Calculated properties

We ran r²SCAN on Ta<sub>2</sub>AlC MAX phase and found that its rms Fermi velocity is 6.86 10⁵ m/s. We ran r²SCAN+rVV10 on MoPb<sub>12</sub>S<sub>2</sub> (P-3m1) and found that its maximum local magnetic moment is 1.58 Bohr magnetons, its spontaneous magnetization is 0.00 T, its absolute DOS spin polarization at E<sub>F</sub> is 0.0 % and its ferromagnetic stabilization energy relative to the lowest competing magnetic order is -210 meV per magnetic atom. We ran HSE06 on Li<sub>2</sub>UO<sub>4</sub> (C2/m) and found that its calculated bandgap energy is 3.77 eV. We ran r²SCAN+rVV10 on Li2AgBiBr6 (C2) and found that its static relative permittivity is 11.7.